DFT results

HSE predicts that La4Au2O (space group I4/mmm) has an incompressibility of 70 GPa. PET-OMat-S (machine-learned potential) predicts that HgMoN2 (space group P63mc) has a ΔE_f of 0.09 eV per atom. vdW-DF3-opt2 gives ScZrRuCu (space group P4mm) an average volume per atom of 16.8 Å³/atom. r²SCAN gives PbInN (space group P4/nmm, no. 129) an average volume per atom of 20.6 Å³/atom.